First-principles data

| compound | space group | case | functional | result |
|---|---|---|---|---|
| IrRhIn2 | Fm-3m | - | BEEF-vdW | lowest optical phonon at the zone centre (negative if imaginary) 105.4 cm⁻¹ |
| CsMgN3O6 | R3 | - | PBEsol | lowest optical phonon at the zone centre (negative if imaginary) 80.84 cm⁻¹; mean electronic relative permittivity 2.934; long-wavelength refractive index (mean over directions) 1.713; birefringence (extraordinary less ordinary index) -0.033 |
| In4Ga2As3Sb3 | P3m1 | +1% strain applied along the [1-100] axis | PBEsol | lowest optical phonon at the zone centre (negative if imaginary) 23.75 cm⁻¹ |
| PbAg2S2 | P-3m1 | constrained to the BaAg2S2 lattice | r2SCAN | lowest optical phonon at the zone centre (negative if imaginary) -64.88 cm⁻¹ |
| Au3Ag4 | Immm | +3.6% strain applied along the [010] axis | MACE-MPA-0 (machine-learned potential) | lowest optical phonon at the zone centre (negative if imaginary) 27.41 cm⁻¹ |
| ordered ZnSe0.75Te0.25 | R3m | - | Stillinger-Weber (force field) | lowest optical phonon at the zone centre (negative if imaginary) 48.73 cm⁻¹ |
| LiBa4CuC2O10 | I-42m | - | PET-OMAD-S+D3(BJ) (machine-learned potential) | lowest optical phonon at the zone centre (negative if imaginary) 70.57 cm⁻¹ |
| ordered Ba0.5Ca1.5Zn | P4mm | - | HSE06 | lowest optical phonon at the zone centre (negative if imaginary) 42.44 cm⁻¹ |